Simulation summary

At the r2SCAN ΔSCF on r2SCAN+rVV10 geometries level, an N atom (bonded to 2 C and Si, and to In of the surface) of intact adsorbed SiH3(NiPr2) on clean amorphous InGaZnO<sub>4</sub> surface (surface coverage 0.86 nm⁻²) (remark: not checked against measurements; one small patch, and a learned potential made the glass; partly dissociated, with a bond stretched by over 18%; at best metastable, as a reacted form is lower; a bond of the surface opens) shows a N 1s binding energy shift relative to N bonded to 2 C and Si in gas-phase SiH<sub>3</sub>(NiPr<sub>2</sub>) of 0.98 eV, an initial-state part of the N 1s shift (relative to N bonded to 2 C and Si in gaseous SiH3(NiPr2)) of 2.57 eV and a final-state (screening) part of the N 1s shift (relative to N bonded to 2 C and Si in gaseous SiH3(NiPr2)) of -1.59 eV.